Computed values

compound	symmetry	functional	result
Cr2AsTe6	P-31m	r2SCAN+rVV10	electronic DOS at the Fermi energy 0.38 per eV per atom
ordered PbI1.5Cl0.5	P-3m1, #164	r2SCAN+rVV10	Pb–Cl nearest-neighbor distance 2.94 Å; Pb–I nearest-neighbor distance 3.23 Å
stillwellite-type LaSiBO5	P3121, #152	DFT-r2SCAN	crystallographic density D_x 4.67 g cm⁻³
Ca3Ni2	Cmmm	DFT-r2SCAN	slope of ln(magnetic moment) vs. ln(volume) 6.24; inverse volume compressibility 33.0 GPa
Ga2ZnSc2	C2/m, #12	DFT-r2SCAN	average volume per atom 18.4 Å³ per atom
C10H22Cl2N2O4	P-1, #2	r2SCAN+rVV10	ΔE_hull 153 meV atom⁻¹; cohesive energy of the solid 4.23 eV per atom; crystallographic density D_x 1.39 g cm⁻³
Hf3ScN	Pmn21, #31	DFT-r2SCAN	reflectivity at 450 nm 49 %; reflectivity at 550 nm 48 %; reflectivity at 633 nm 51 %; reflectivity at 650 nm 51 %
Zn6PtIr	Pmm2, #25	DFT-r2SCAN	electronic DOS at the Fermi energy 0.29 per eV per atom